Compound & System & Method & Remark & Segregation energy at the preferred site with respect to the substitutional position in bulk Ru (negative = exothermic) [eV] \\
\hline
Mg at the (21$\bar{3}$1) twin boundary in hcp Ru & A = 0.93 nm² per solute & RPBE & the same calculation in r2SCAN missed its lab check & -0.82 \\